| formula | case | method | remark | result |
|---|---|---|---|---|
| bcc Mo Σ5 (210)[001] symmetrical tilt grain boundary with Zr impurity | solute concentration at the boundary of 1 atom/0.89 nm² | DFT-PBEsol | only its sign in r2SCAN was checked against measurements | ΔW_sep per solute atom (Rice-Wang), solute at the most stable site of either fracture surface, negative for embrittlement -0.61 eV |
| Co at the Σ27(115)[1-10] STGB in fcc Cu | solute concentration at the boundary of 1 atom/1.00 nm² | DFT-r2SCAN | only its sign was checked against measurements | ΔW_sep per solute atom (Rice-Wang), solute at the most stable site of either fracture surface, negative for embrittlement 0.02 eV; W_sep(segregated) − W_sep(clean), solute at the lowest-energy site on either fracture surface 0.00 J/m² |